DFT results

wurtzite AlP (P63mc), +3% uniaxial strain along [1-100], other dimensions held; GW (G0W0@PBE); calculated energy gap: 2.5 eV [expt.: unstrained AlP (zincblende, F-43m): band gap = 2.45 eV (298 K, indirect)]